Calculated properties

## ordered Hf$_{0.5}$Zr$_{0.5}$O$_2$ (space group Pc, no. 7), Ta$_{\mathrm{Hf}}$-N$_{\mathrm{O}}$ associate, polar ortho. phase, Hf and Zr (001) planes stacked alternately, O site of coordination number 4, net charge -2, C1 defect symmetry
RPBE at r²SCAN's lattice results
bond length N-Ta (at the defect): 1.993 Å